Calculated properties

crystal & symmetry & experiment & functional & result \\
\hline
La3MnAl2O9 & P4/mmm & - & PBE & calculated VBM–CBM gap 0.00 eV \\
rock-salt CaS & Fm-3m, No. 225 & smallest direct gap 5.3 eV & GW (G0W0 from PBE) & calculated lowest direct bandgap 4.931 eV \\